* clean GaN:In (10-10) (one In on the closest like outermost-layer site not bonded to the site of interest), reaction NH3(g) → NH2* + H* (dissociative adsorption; NH2 goes to the Ga atom and H to the N atom) at two bonded surface atoms (bare Ga and bare N), A = 1.32 nm² per surface cell: rev-vdW-DF2//r²SCAN+rVV10 (remark: r2SCAN+rVV10 missed its lab check on barriers; the adsorbed state is at another site) transition-state energy relative to the adsorbed state 0.91 eV
* otherwise H-terminated Si(001)-(2×1), reaction SiH3CH3(g) → SiH2CH3* + H* (dissociative adsorption) at neighbouring atoms of two dimers in one row (bare Si and bare Si), A = 2.36 nm² per surface cell: r²SCAN+rVV10 (remark: this method missed its lab check on barriers) transition-state energy relative to the adsorbed state 0.10 eV, E<sub>TS</sub> − E(separated reactants) -0.20 eV, reverse barrier height E<sub>b</sub>,rev 2.29 eV, overall reaction barrier, maximum energy rise from any state to a subsequent state 0.10 eV
* a-Si<sub>3</sub>N<sub>4</sub> surface bearing 4.3 NH<sub>2</sub> groups and 4.3 NH groups per nm², reaction SiH2I2 → SiH2I* + I*, A = 1.16 nm² per cell: ωB97M-V//r²SCAN+rVV10 (remark: r2SCAN+rVV10 missed its lab check on barriers; its edge-sharing tetrahedra may be unusually reactive; one patch of a glass that a learned potential made; the adsorbed molecule has a nearly broken bond; the slab has a lower form) ΔE‡ (from the adsorbed state) 0.99 eV
* hydroxylated monoclinic ZrO<sub>2</sub>(-111) surface with a bridging OH density of 4.5 nm⁻², reaction O-Hf(NMe2)3* + H2O → O-Hf(NMe2)2(OH)* + HNMe2 (co-reactant's ligand exchange; following O-H* + Hf(NMe2)4 → O-Hf(NMe2)3* + HNMe2; the grafted Hf is bonded to two O of the surface), A = 1.33 nm² per surface cell: ωB97M-V//r²SCAN+rVV10 (remark: r2SCAN+rVV10 missed its lab check on barriers; the barrier may be largely the molecule's release from another site) transition-state energy relative to the adsorbed state 1.39 eV, E<sub>TS</sub> − E(separated reactants) 0.13 eV, reverse barrier height with respect to the products in their adsorbed state 1.14 eV
* α-cristobalite SiO<sub>2</sub>(101) at a single-silanol coverage of 4.9 groups/nm², etch step (*O)2TiF2 + H2O(g) → (*O)TiF2(OH) + *OH (H2O breaking the Ti-O back bond; once the site has reacted with 1 HF; Ti in place of the reacting Si atom; the site also has a dative bond to *OH), simulation cell of 1.63 nm²: HSE06-D3(BJ)//r²SCAN+rVV10 (remark: r2SCAN+rVV10 missed its lab check on barriers) intrinsic activation barrier (referenced to the adsorbed reactants) 0.93 eV, energy of the transition state with respect to the infinitely separated reactants 0.32 eV, back-reaction barrier 0.22 eV
* hydroxylated monoclinic HfO<sub>2</sub>(001) surface with a bridging OH density of 7.6 nm⁻², reaction O-HfCl3* + H2O → O-HfCl2(OH)* + HCl (co-reactant's ligand exchange; following O-H* + HfCl4 → O-HfCl3* + HCl; the grafted Hf is bonded to two O and one OH of the surface; one surface proton has also moved), A = 1.06 nm² per surface cell: RPBE//r²SCAN+rVV10 (remark: r2SCAN+rVV10 missed its lab check on barriers; a higher saddle may lie on the way; a lower path may exist; no saddle was found; the barrier may be largely the molecule's release from another site) transition-state energy relative to the adsorbed state 0.86 eV
* strained Si<sub>0.5</sub>Ge<sub>0.5</sub>(001)-(2×1):H, lattice-matched in plane to Si (strain −2.0%), reaction H* + H* → H2(g) (recombinative desorption) at the two atoms of one dimer (Si-H and Ge-H), A = 2.36 nm² per surface cell: rev-vdW-DF2//r²SCAN+rVV10 (remark: r2SCAN+rVV10 missed its lab check on barriers; a higher saddle may lie on the way; one random arrangement of the alloy; other bonds change too; the surface rearranged as it relaxed) energy barrier 1.98 eV, reverse barrier height with respect to the products in their adsorbed state 0.66 eV
* Cu<sub>2</sub>O(100) with 5.6×10¹⁴ cm⁻² bridging OH (copper native oxide model), reaction Ru(acac)2(CO)2 → Ru(acac)2(CO)* + CO (Ru(acac)2(CO)2 = bis(acetylacetonato)dicarbonylruthenium), A = 1.43 nm² per cell: r²SCAN+rVV10 (remark: this method missed its lab check on barriers) ΔE‡ (from the adsorbed state) 1.57 eV, energy of the transition state with respect to the separated reactants 0.43 eV